DFT results

gaseous MoEtCl⁻ (rearranged, anion of: chloro(ethyl)molybdenum) was studied in ωB97M-V//ωB97X-D3(BJ), where its ground-state spin multiplicity equals 6. the 1st intermediate of aq. Si-N cleavage by HF (Si(CH$_3$)$_2$(NH$_2$)-NHSiH$_3$, cluster model for SiCN) (3 further explicit waters, etchant at 1 mol/L, associative path; at this point: adduct) was studied in B3LYP-D4/C-PCM, where its Si-N distance (bond to the leaving group) equals 1.767 Å, its Si-F distance (new bond) equals 1.774 Å and its angle between the new bond and the bond to the leaving group equals 88 degrees. The etch step (*Ge)2GeF2 + HF(g) + NH3(g) → (*Ge)GeF3 + *GeH + NH3(g) (HF breaking the Ge-Ge back bond, with NH3 as the proton's relay; once the site has reacted with 1 HF) on Ge(111) with a monolayer of H (one on each outermost Ge atom) (1.25 nm² cell) was studied in transition-state theory on HSE06-D3(BJ)//r²SCAN+rVV10 (remark: r2SCAN+rVV10 missed its lab check on barriers), where its log10 of the rate constant of crossing the barrier in s⁻¹ (from the adsorbed state, 25 °C) equals -14.5, its log10 of the rate constant of crossing the barrier in s⁻¹ (from the adsorbed state, 250 °C) equals -3.3 and its log10 of the rate constant of crossing the barrier in s⁻¹ (from the adsorbed state, 600 °C) equals 2.8. Within r²SCAN ΔSCF on r²SCAN+rVV10 geometries, an I atom (bonded to Ti; accepting an H bond from O; one of 2 alike) of intact adsorbed TiI4 on am-SiO$_2$ with a surface OH concentration of 4.1 per nm² (coverage 0.69 per nm²) (remark: not checked against measurements; one small patch, and a learned potential made the glass; the surface is metastable, as it has a lower form) is found to have a core-level I 3d5/2 binding-energy shift (relative to I bonded to Ti in gaseous titanium tetraiodide) of -1.40 eV, an initial-state part of the I 3d5/2 shift (relative to I bonded to Ti in gaseous titanium tetraiodide) of -0.76 eV and a final-state (screening) part of the I 3d5/2 shift (relative to I bonded to Ti in gaseous titanium tetraiodide) of -0.64 eV. Within optB88-vdW//rev-vdW-DF2, the reaction CH3NC(CH3)NCH2* → CH3CNCH3* + CH2N* on Al/Sc-terminated Al3Sc(111) (remark: not checked against measurements) is found to have a reaction energy (each species adsorbed separately) of -0.28 eV. Within LC-ωPBE-D3(BJ)/SMD//B3LYP-D4, Si–C bond scission in Si(CH$_3$)$_2$(OH)-CH$_3$, a molecular model of low-k organosilicate glass, via acidic hydrolysis with H$_3$O⁺ in water (3 further explicit waters, etchant at 1 mol/L, dissociative path) (remark: this method missed its lab check; probably too high, as the hydronium must stay beside the bond) is found to have a Gibbs energy of the reactant complex relative to the separated reactants (25 °C) of 29.5 kJ/mol, a Gibbs energy of the first transition state relative to the separated reactants (Si-C breaks and 2 H transfers, 25 °C) of 160.1 kJ/mol, a Gibbs energy of the first intermediate relative to the separated reactants (with the bond broken and nothing in its place, 25 °C) of 124.6 kJ/mol, a Gibbs energy of the second intermediate relative to the separated reactants (with the bond broken and nothing in its place, 25 °C) of 124.5 kJ/mol and a Gibbs energy of the product complex relative to the separated reactants (25 °C) of -62.9 kJ/mol. Within rev-vdW-DF2//r²SCAN+rVV10, the reaction Ru(tmm)(CO)3 → Ru(tmm)(CO)2* + CO* (Ru(tmm)(CO)3 = tricarbonyl(trimethylenemethane)ruthenium) at a full inhibitor layer of acetic acid (bound by AcOH → C2H3O2* + ½ H2; 7.4 per nm²) on bare W(110) (1.48 nm² cell) (remark: not checked against measurements; from a constrained structure, not a true saddle) is found to have a transition-state energy (relative to the separated reactants) of 6.97 eV, an activation barrier (from the adsorbed state) of 7.28 eV and a shift of the transition-state energy by the inhibitor (inhibited less uninhibited surface, each at its best site) of 11.89 eV. the gas-phase reaction CH3CH(OH)CH2NCH2 → CH3CHCHNCH2 + H2O was studied in r²SCAN+rVV10//PBE0-D3(BJ) (remark: the same calculation in ωB97M-V missed its lab check on main-group barriers), where its activation enthalpy at 298 K (one step) equals 233.3 kJ/mol.